Simulation summary

Formula & Case & Method & Remark & Mean lattice thermal conductivity at 400 K by the Boltzmann equation in PBEsol [W/(m K)] & Lattice thermal conductivity in its worst direction at 400 K by the Boltzmann equation in PBEsol [W/(m K)] & Ratio of the best direction's lattice thermal conductivity to the worst's at 400 K by the Boltzmann equation in PBEsol \\
\hline
hexagonal GdInO$_3$ & temperature: 400 & Boltzmann equation in PBEsol & without scattering by spins & 8.31 & 7.97 & 1.13 \\